First-principles data

At the r²SCAN with semicore states level, a Ga atom (bonded to 4 O at 1.82 to 1.91 Å) in amorphous In-Ga-Zn oxide (In:Ga:Zn = 1:2:1) (defect-free, quenched sample 8) (remark: such values missed their lab check; a learned potential made the glass; the sign means little, as η is near 1) shows a ⁷¹Ga C_Q of -10.8 MHz.
At the PBEsol at r²SCAN's lattice level, a defect pair of a substitutional Y impurity at the La site and the H interstitial (Y(La)–H(i)) in A-La2O3 (defect charge -1, Cs point symmetry) shows an average H–O bond length (6 bonds of the defect H, 70-site supercell, single k-point) of 2.563 Å.
According to r²SCAN ΔSCF, Sc on Ga's site next to interstitial H in wurtzite GaN (P63mc) (charge +1, atom: Sc with 4 N at 2.04 to 2.15 Å, part of the defect) (remark: such values missed their lab check, which had only other elements) has a Sc 2p core-level shift with respect to Sc_Ga in the 0 charge state of 1.02 eV, an initial-state component of the Sc 2p XPS chemical shift, referenced to scandium substituting for gallium in the 0 charge state of 1.10 eV and a final-state screening term in ΔE_B(Sc 2p) relative to Sc_Ga(q = 0) of -0.08 eV.
According to rev-vdW-DF2, CH3OH adsorbed on O-precovered Ru(0001) with 5.9 O atoms per nm² (cell cross-section 1.02 nm^2) has a nearest surface Ru distance from adsorbate O of 2.23 Å, a d_max(C-H) within the adsorbate of 1.10 Å, a r(C–O) within the adsorbate of 1.45 Å and a r(O–H) within the adsorbate of 0.98 Å.
At the r²SCAN on r²SCAN+rVV10 geometries level, the reaction Zn-O + H2 → Zn-H + H-O of one molecule with one Zn-O bond in InGaZnO4 glass (lowest among the bonds of this kind examined) (remark: barely checked against measurements; a learned potential made the glass; probably about 0.2 eV too low, to judge by coupled cluster on molecules; the search is unsure in glasses with a metal; reducing the cations instead may be far more favourable) shows a TS energy (relative to the isolated molecule and bare glass) of 0.95 eV.
At the r2SCAN level, heavily doped Ge (Fd-3m) with Pb substituting for 0.781% of the host atoms (3.4×10²⁰ cm⁻³) (neutral dopants arranged periodically, fixed undoped r2SCAN cell, without spin-orbit interaction, Ec evaluated at L) (remark: not checked against measurements) shows a conduction-band velocity normalised to the undoped value, after correction for supercell folding, at the energy to which one electron per dopant would fill the band of 1, a spectral weight retained by the unfolded CB at the energy that one electron per dopant would fill it to of 99 %, a contribution of lead orbitals to the conduction band at the hypothetical Fermi surface for one electron per dopant of 0.5 % and a contribution of the replaced host atom to the conduction band before doping, at the Fermi level for one electron per dopant of 0.8 %.
According to r2SCAN, a substitutional Re impurity at the In site (Re(In)) in InAl3As4 (P-43m) (ordered alloy) has a closest rhenium–arsenic distance, charge state -1 of 2.43 Å and a Δr(Re) from the lattice site, q = -1 of 0.09 Å.
At the r²SCAN with HSE06 band edges level, the W interstitial (W(i)) in rhombohedral LaAlO3 (R-3c) (μ_i = μ_i(pure element) for every species) (remark: a lower state may be missing; an unsure finite-size correction; the guest may have taken a host atom's site; not checked against measurements) shows a formation energy (E_F = E_g/2) of 8.81 eV and an energetically most favorable charge state, Fermi level halfway between VBM and CBM of 5 e.
According to HISS, interstitial C near the interface of SiO2 on 4H-SiC(11-20) (4.6 Å into the amorphous SiO2 from interface 2, bonded to 1 O + 1 Si at charge +2, bonded to 1 O + 2 Si at charge -2, Fermi level at the VBM of 4H-SiC, against graphite) (remark: one site in one model; includes a wider rearrangement of the stack; its rebonding leaves an atom further out short of a bond; not converged with the cell's size; not checked against measurements) has an E_form(q = +2) of 2.23 eV.
According to r2SCAN, InN (P63mc) (wurtzite structure, in tension along [2-1-10], other stresses relaxed) has a ΔV/V_0 at 1% tensile strain of 0.3 %, a ΔV/V_0 at 2.5% tensile strain of 0.8 %, a ΔV/V_0 at 5% tensile strain of 1.5 %, a ΔV/V_0 at 7.5% tensile strain of 2.1 %, a ΔV/V_0 at 10% tensile strain of 2.4 % and a ΔV/V_0 at 12.5% tensile strain of 2.5 %.
According to RPBE//rev-vdW-DF2, OH(ads) on Ir(111) with an initial EtCp coverage of 1.2 per nm² (cell cross-section 1.61 nm^2) (remark: the same calculation in rev-vdW-DF2 missed its lab check on clean surfaces) has a formation energy referenced to gas-phase H2O and H2 of 0.58 eV.
According to r2SCAN, a single W interstitial in amorphous SiOₓ, x = 1.5 (charge state 0, averaged over cells) (remark: the glass is a bond-switching model) has a net spin moment at the start of migration of 0.0 μ_B, a nearest-neighbor distance of W in the initial state of migration of 2.08 Å and a deformation energy of the glass, initial site of the hop of 6.00 eV.
At the PBE0-D3(BJ)//ωB97X-D3(BJ) level, the gas-phase dissociation Cu(OH)(iPr-amd) → Cu(iPr-amd) + OH (iPr-amd: N,N'-diisopropylacetamidinato) (remark: not checked against measurements) shows a bond dissociation energy at 0 K of 3.28 eV.
At the r2SCAN level, an O atom (bonded to 2 Ga and 2 Zn; 3.37 Å from the defect) at an O vacancy (charge +2; the missing O was bonded to 1 Ga and 3 Zn; nearest metals Ga at 2.2 Å, Zn at 2.7 Å, Zn at 2.8 Å, Zn at 2.8 Å and Zn at 3.1 Å) in amorphous ternary oxide containing gallium and zinc in a mole ratio of 1 to 1 (remark: such values missed their lab check; a learned potential made the glass; includes a lasting rearrangement of the glass) shows a ¹⁷O quadrupolar coupling constant C_Q of -1.81 MHz and a quadrupolar asymmetry parameter η_Q of 0.85.
According to rev-vdW-DF2//r²SCAN+rVV10, a rearranged form of α-cristobalite SiO2(101) with NH2, after adsorbing 4.9 HCl per nm² (1.63 nm² cell) (remark: the surface is metastable, as it has a lower form) has a ΔV_vac relative to the unmodified surface, referenced to the bulk-like potential in the slab interior of 2.23 eV.
At the HSE06 on r²SCAN geometries level, a Ga atom (with a share of the trapped electrons; neighbours O at 1.81, 1.89 and 1.91 Å; nearest metal In at 2.48 Å; 2.23 Å from the defect) at an O vacancy holding one H (charge -1; as H on metal; the missing O was bonded to 1 In and 2 Ga; nearest metals In at 1.8 Å, Ga at 2.0 Å, Ga at 2.2 Å, Ga at 3.3 Å and Ga at 3.5 Å) in amorphous ternary oxide containing indium and gallium in a mole ratio of 1 to 5 (remark: such values missed their lab check; a learned potential made the glass; metals trap two of the electrons, and in HSE06 such forms are almost never as stable as charge +1) shows a ⁷¹Ga C_Q of -25.0 MHz and a quadrupolar asymmetry parameter η_Q of 0.19.
According to r2SCAN, a Zn atom (bonded to 4 O; 3.45 Å from the defect) at an O vacancy holding one H (charge +1; as H on metal; the missing O was bonded to 1 Ga and 3 Zn; nearest metals Ga at 1.8 Å, Zn at 2.3 Å, Zn at 2.4 Å, Zn at 2.5 Å and Zn at 3.6 Å) in amorphous ternary oxide containing gallium and zinc in a mole ratio of 1 to 2 (remark: such values missed their lab check; a learned potential made the glass) has a nuclear quadrupole coupling constant C_Q of ⁶⁷Zn of 3.6 MHz and a quadrupolar asymmetry parameter η_Q of 0.35.
According to r²SCAN on r²SCAN+rVV10 geometries, a C atom (bonded to 2 H, N and C; one of 2 alike) of intact adsorbed SiH3(NEt2) on bare (110)-oriented molybdenum surface (adsorption density 0.89 nm⁻²) (remark: at best metastable, as a reacted form is lower) has a Bader charge on C in the ground state of 0.35 e, a Bader charge of C with the core hole (hole charge included) of -0.76 e and a gain in QTAIM electron population of the adsorbate due to the core hole (exaggerates the charge transfer) of 0.52.
At the transition-state theory with Eckart tunneling on r²SCAN-D4//ωB97X-D3(BJ) level, the homogeneous gas reaction SiCl(CH3)3 + SiHCl → CH3Si(CH3)2SiHCl2 (bond insertion) (remark: the same calculation in ωB97M-V missed its lab check on rates; may be far slower at low pressure) shows a log10 k at 100 °C (high-pressure limit, k in cm³ molecule⁻¹ s⁻¹) of -14.5, a log10 k at 200 °C (high-pressure limit, k in cm³ molecule⁻¹ s⁻¹) of -14.5, a log10 k at 300 °C (high-pressure limit, k in cm³ molecule⁻¹ s⁻¹) of -14.5 and a log10 k at 400 °C (high-pressure limit, k in cm³ molecule⁻¹ s⁻¹) of -14.5.
According to RPBE, P at the Σ11 (332)[1-10] symmetric tilt grain boundary in fcc Cu (segregant areal density 0.83 nm^-2) (remark: the same calculation in r2SCAN missed its lab check) has an energy change on moving the solute from its most stable bulk Cu site to the most stable segregation site (negative if bound) of -0.51 eV.
At the optB88-vdW//rev-vdW-DF2 level, the reaction ZrCpCl* → Zr(Cp)* + Cl* on Al-terminated D023-ZrAl3(110) (remark: the same calculation in rev-vdW-DF2 missed its lab check) shows a transition-state energy relative to the adsorbed reactant of 0.52 eV.
At the r²SCAN+rVV10 level, a C atom (in C2H6N; bonded to 3 H and N; one of 2 alike) of the adsorbed product of the step Ti(NMe2)4 → Ti(NMe2)3* + NMe2* on bare Si(100), with buckled dimers (p(2×2)) (coverage 0.85 per nm²) (remark: the product may have lower forms) shows a smallest bond length d(C–H) of 1.09 Å, a max. C-H bond distance of 1.10 Å, a C-N bond distance of 1.45 Å and a vertical offset Δz from the highest non-H atom of the pre-adsorption surface of 1.7 Å.
At the HISS level, a substitutional K impurity at the Al site (K(Al)) in AlN (total spin moment of 0 μB in the +2 charge state and 1 μB in the +1 charge state) (remark: the spin is unsure; may be a broken-symmetry spin state; this method missed its lab check) shows an ε(+1/+2) − E_v of 1.08 eV and an E_c − ε(+1/+2) of 5.53 eV.
According to r2SCAN, a Zn atom (bonded to 4 O; 3.73 Å from the defect) at an O vacancy with two H 2.1 and 4.1 Å away (charge +2; as one H on metal and a hydroxyl; the missing O was bonded to 1 In and 2 Ga; the metals nearest to the vacant site are Ga at 2.4 Å, In at 2.5 Å, Ga at 2.6 Å, In at 3.2 Å and In at 3.3 Å) in non-crystalline In–Ga–Zn oxide with [In]:[Ga]:[Zn] = 3:2:1 (remark: not checked against measurements; a learned potential made the glass; without the cell's charged background, about 0.2 eV higher per unit of positive charge; with the core hole its sign may differ) has a Zn 1s binding energy shift in the initial-state approximation, relative to the Zn mean in the pristine film of 0.28 eV and an initial-state ΔBE(Zn 1s) vs. the same atom without the defect of 0.18 eV.
At the PBEsol level, a perovskite cell of 8 SrHfO3 units with 1 of its hafnium atoms replaced by cerium (SG P-1, σ_ij = 0, pseudocubic a ≤ b ≤ c) (remark: the same calculation in PBEsol on the r2SCAN+rVV10 structure missed its lab check) shows an aa component of the electronic dielectric tensor of 4.53, a high-frequency dielectric constant along b of 4.57 and a high-frequency dielectric constant along c of 4.57.
According to rev-vdW-DF2, Ir in place of one Al atom 2.2 Å below the Al/Rh-terminated RhAl(110) surface (remark: this method missed its lab check on pure metals) has a reaction energy ΔE for host + Ir(s) → Ir-substituted host + Al(s) of 3.45 eV and a ΔE_seg (this site minus the equivalent site at 4.3 Å depth) of -0.21 eV.
According to r2SCAN, the Cl interstitial (Cl(i)) in Pd2Si (P-62m) (Cl2 partial pressure of 1 bar, provided no compound precipitates) (remark: not checked against measurements) has a log10 of the chlorine solubility (atoms per host atom) at 100 °C of -34.1, a log10 of the chlorine solubility (atoms per host atom) at 400 °C of -21.0 and a log10 of the chlorine solubility (atoms per host atom) at 800 °C of -14.9.
According to HSE06, a substitutional Hg impurity at the Zr site (Hg(Zr)) in m-ZrO2 (charge -1, spin 1/2, about C1 symmetry, nucleus: Zr with 7 O at 2.01 to 2.33 Å, 4.67 Å from the atom with the most spin) (remark: this charge is never the stable one) has a quadrupole interaction constant eQV_zz/h for zirconium-91 of 20.9 MHz, an electric field gradient asymmetry parameter of 0.86, an integrated spin magnetization in the atom's Voronoi volume of 0.004 electrons, a s-orbital spin population in the atom's PAW sphere of 0.002 electrons, an integrated p spin density inside the atomic PAW sphere of 0.001 electrons and a d contribution to the site's PAW-sphere spin magnetisation of 0.002 electrons.
At the r2SCAN level, an added helium atom in amorphous WN (average over simulation cells, zero-point energy not included) (remark: not checked against measurements; a learned potential made the glass) shows a solution energy at the most stable site per atom, from He gas of 0.76 eV.
At the PBEsol level, Re (P6_3/mmc) (tensile axis ∥ [2-1-10], all other σ_ij = 0) (remark: in r2SCAN the structure is unstable, or nearly so, even before it's strained; the structure may change to another form before the highest stress) shows a true stress in tension at 17.5% strain of 19.9 GPa.
At the r²SCAN+rVV10 on rescaled rev-vdW-DF2 geometries level, substitutional Pd replacing one Si atom at a depth of 5.4 Å beneath the Si-terminated C49-TiSi2(021) surface (setting with a < c < b) (remark: the same calculation in rev-vdW-DF2 missed its lab check on pure metals; the real surface would probably be partly covered by its own adatoms) shows a reaction energy ΔE for host + Pd(s) → Pd-substituted host + Si(s) of 0.60 eV.
At the ωB97M-V/C-PCM//B3LYP-D4 with no outer waters level, the aqueous equilibrium [ReO3(OH)(H2O)] + C2H4O2 ⇌ [ReO3(C2H4O2)(OH)] + H2O (ligand, in any protonation state: acetate) (remark: not checked against measurements, and ωB97M-V/SMD's mean absolute error on binding constants is 9.3 log units) shows a logarithm of the equilibrium constant (log_10 K) at 25 °C of -1.7.